DFT results

DFT (r2SCAN) run on O2 Rb1 Tl1 (space group #166) finished: strongest infrared line = 246 cm-1, strongest infrared line's intensity = 1707 km/mol, total infrared intensity = 2150 km/mol, highest polar longitudinal frequency = 430 cm-1
r2SCAN+U and HSE06 run on F6 Fe1 V1 (space group #148) finished: strongest infrared line = 506 cm-1, strongest infrared line's intensity = 1584 km/mol, total infrared intensity = 3618 km/mol, highest polar longitudinal frequency = 675 cm-1
DFT (r2SCAN) run on Al1 As2 Na3 (space group #72) finished: strongest infrared line = 266 cm-1, strongest infrared line's intensity = 540 km/mol, total infrared intensity = 1483 km/mol, highest polar longitudinal frequency = 348 cm-1
r2SCAN+rVV10 and r2SCAN run on Ag1 Ga1 Se1 Te1 (space group #24) finished: strongest infrared line = 224 cm-1, strongest infrared line's intensity = 146 km/mol, total infrared intensity = 600 km/mol, highest polar longitudinal frequency = 248 cm-1
r2SCAN+rVV10 and HSE06 run on Al2 Cl8 Eu1 (space group #13) finished: strongest infrared line = 483 cm-1, strongest infrared line's intensity = 550 km/mol, total infrared intensity = 2161 km/mol, highest polar longitudinal frequency = 544 cm-1
DFT (r2SCAN) run on B1 F3 O1 Sr1 (space group #14) finished: strongest infrared line = 1111 cm-1, strongest infrared line's intensity = 781 km/mol, total infrared intensity = 2876 km/mol, highest polar longitudinal frequency = 1268 cm-1
r2SCAN+U and HSE06 run on Mg1 Ni2 O6 Te1 (space group #14) finished: strongest infrared line = 423 cm-1, strongest infrared line's intensity = 574 km/mol, total infrared intensity = 5954 km/mol, highest polar longitudinal frequency = 809 cm-1
r2SCAN+U+rVV10 and HSE06 run on K3Na8Fe(NO3)2(SO4)6·6H2O (space group R-3) finished: strongest infrared line = 3527 cm-1, strongest infrared line's intensity = 8911 km/mol, total infrared intensity = 44343 km/mol, highest polar longitudinal frequency = 3557 cm-1
DFT (r2SCAN) run on LaTaO4 (lanthanum tantalate) (space group #15) finished: strongest infrared line = 542 cm-1, strongest infrared line's intensity = 1404 km/mol, total infrared intensity = 6318 km/mol, highest polar longitudinal frequency = 820 cm-1
DFT (r2SCAN) run on O8 P2 Sr1 Ti1 (space group #12) finished: strongest infrared line = 929 cm-1, strongest infrared line's intensity = 3233 km/mol, total infrared intensity = 14194 km/mol, highest polar longitudinal frequency = 1199 cm-1
r2SCAN+U and HSE06 run on Sr2CoMoO6 (space group C2/m) finished: strongest infrared line = 592 cm-1, strongest infrared line's intensity = 1685 km/mol, total infrared intensity = 11691 km/mol, highest polar longitudinal frequency = 764 cm-1
r2SCAN+U and HSE06 run on Co3Fe(PO4)4 (space group Pm) finished: strongest infrared line = 1001 cm-1, strongest infrared line's intensity = 3983 km/mol, total infrared intensity = 29581 km/mol, highest polar longitudinal frequency = 1233 cm-1
r2SCAN+rVV10 and r2SCAN run on Bi1 Mg1 Sb1 Sr2 (space group #36) finished: strongest infrared line = 113 cm-1, strongest infrared line's intensity = 230 km/mol, total infrared intensity = 1049 km/mol, highest polar longitudinal frequency = 257 cm-1
r2SCAN+U and HSE06 run on Ba1 Mn1 O8 S2 (space group #150) finished: strongest infrared line = 1113 cm-1, strongest infrared line's intensity = 2935 km/mol, total infrared intensity = 7359 km/mol, highest polar longitudinal frequency = 1216 cm-1
r2SCAN+rVV10 and r2SCAN run on Cd8 Se1 Te7 (space group #216) finished: strongest infrared line = 141 cm-1, strongest infrared line's intensity = 1447 km/mol, total infrared intensity = 2035 km/mol, highest polar longitudinal frequency = 174 cm-1
r2SCAN+rVV10 and HSE06 run on K2TcI6 (potassium hexaiodotechnetate(IV)) (space group #14) finished: strongest infrared line = 189 cm-1, strongest infrared line's intensity = 189 km/mol, total infrared intensity = 864 km/mol, highest polar longitudinal frequency = 205 cm-1
r2SCAN+U and HSE06 run on BaTi8O16 (space group P-1) finished: strongest infrared line = 244 cm-1, strongest infrared line's intensity = 5725 km/mol, total infrared intensity = 40614 km/mol, highest polar longitudinal frequency = 812 cm-1
r2SCAN+U and HSE06 run on LaCr3(BO3)4 (lanthanum chromium borate) (space group #155) finished: strongest infrared line = 1187 cm-1, strongest infrared line's intensity = 7652 km/mol, total infrared intensity = 21112 km/mol, highest polar longitudinal frequency = 1451 cm-1
DFT (r2SCAN) run on SrGa2S4 (strontium thiogallate) (space group #66) finished: strongest infrared line = 282 cm-1, strongest infrared line's intensity = 751 km/mol, total infrared intensity = 2169 km/mol, highest polar longitudinal frequency = 387 cm-1
DFT (r2SCAN) run on rynersonite (calcium metatantalate) finished: strongest infrared line = 561 cm-1, strongest infrared line's intensity = 1795 km/mol, total infrared intensity = 13352 km/mol, highest polar longitudinal frequency = 894 cm-1
r2SCAN+U and HSE06 run on Mg2 Mn1 O6 Ta1 (space group #1) finished: strongest infrared line = 467 cm-1, strongest infrared line's intensity = 1343 km/mol, total infrared intensity = 10547 km/mol, highest polar longitudinal frequency = 806 cm-1
r2SCAN and PBEsol+U run on breathing pyrochlore CuInCr4S8 finished: strongest infrared line = 326 cm-1, strongest infrared line's intensity = 2223 km/mol, total infrared intensity = 3328 km/mol, highest polar longitudinal frequency = 391 cm-1
DFT (r2SCAN) run on O12 Te3 W1 (space group #3) finished: strongest infrared line = 413 cm-1, strongest infrared line's intensity = 2337 km/mol, total infrared intensity = 14846 km/mol, highest polar longitudinal frequency = 935 cm-1
r2SCAN and HSE06 run on Cr3 S5 Tl1 (space group #12) finished: strongest infrared line = 303 cm-1, strongest infrared line's intensity = 616 km/mol, total infrared intensity = 3030 km/mol, highest polar longitudinal frequency = 388 cm-1